Computed values

We ran RPBE//rev-vdW-DF2 on the reaction Ru(CH3C(O)CHC(CH2)O)(acac)(CO)2* → Ru(acac)(CO)2* + CH3C(O)CHC(CH2)O* on Ru(10-15) (acac: acetylacetonate) (remark: this method puts whole depositions too far uphill) and found that its reaction energy (each species adsorbed separately) is -1.52 eV.